Q: What does DFT (r2SCAN) give for hexagonal Mg3KSbTe2 (P63mc, hexagonal)?
A: The density is 3.50 g/cm³ and the cohesive energy is 2.79 eV/atom.

Q: What does DFT (r2SCAN) give for the (10-11) surface of Ta4NbRe5 (R-3m)?
A: The surface energy is 3.8 J/m2.

Task: estimate the r2SCAN+rVV10 result for a (100)-oriented triclinic UO6S surface (P-1, triclinic).
Answer: ionization energy 8.7 eV

Q: What does r2SCAN+rVV10 give for tetragonal Sn3GaCuMgAs6 (P-42m, tetragonal)?
A: The density is 5.25 g/cm³, the energy above competing phases is 6 meV/atom, the cohesive energy is 3.39 eV/atom and the states at Fermi level is 0.00 per eV per atom.

Q: What does HSE06, as a correction to r2SCAN+rVV10 give for the (10-10) surface of 2H-SiC (P63mc)?
A: The ionisation energy by HSE06 at the most stable face is 6.14 eV and the electron affinity by HSE06 is 2.98 eV.
Experimentally, SiC (4H, P63mc) has an electron affinity of 3.7 eV. Experimentally, SiC (phase not stated) has an ionisation energy of 6.46 eV (p-type; sum of electron affinity and band gap).

Q: What does DFT (r2SCAN) give for Y6Ni23 (R3m)?
A: The density is 7.75 g/cm³, the energy above competing phases is 38 meV/atom, the cohesive energy is 4.83 eV/atom and the states at Fermi level is 0.73 per eV per atom.

Task: estimate the HSE06+D3 result for tetragonal AlLiRb2As2 (P-4m2, tetragonal).
Answer: calculated least direct gap 1.35 eV, calculated band gap with spin-orbit coupling 1.17 eV, density 4.11 g/cm³ and energy above competing phases 51 meV/atom

Q: What does DFT (r2SCAN) give for VMoC (Pna21)?
A: The bulk modulus is 286 GPa.

Q: What does r2SCAN+rVV10 give for rhombohedral GeNb4Se8 (R3m, rhombohedral) (remark: the magnetic order is undecided)?
A: The largest atomic moment is 0.14 μB, the magnetisation is 0.00 T, the size of the spin polarisation at Fermi level is 35 % and the lead of parallel spins over the best other order is 2 meV per magnetic atom.

Task: estimate the the study of doping limits (r2SCAN, against HSE06's band edges) result for orthorhombic Cu2SiO3 (Cmc21, orthorhombic).
Answer: p-type doping limit above the valence-band top -0.38 eV and n-type doping limit below the conduction-band bottom 1.59 eV

Task: estimate the DFT (r2SCAN) result for trigonal Cu2MnP2 (P-3m1, trigonal).
Answer: formation energy -0.2 eV/atom

Q: What does r2SCAN+rVV10 give for trigonal HfPtS4 (P-3m1, trigonal)?
A: The net magnetic moment is 0.0 μB/atom.